DFT results

- Mn2Pt4Zn3 in C2/m: r²SCAN elastic constant (C46) 3.5 GPa
- Y2Fe2Ni15 in R-3m: r²SCAN nearest neighbours (Fe–Fe) 2.28 Å, nearest neighbours (Ni–Ni) 2.36 Å, nearest neighbours (Y–Ni) 2.91 Å